Calculated properties

orthorhombic AlSiTa in Pmn2$_1$, 2/2 SL; r2SCAN; mean bond length at the Si site for 12-fold coordination 2.814 angstrom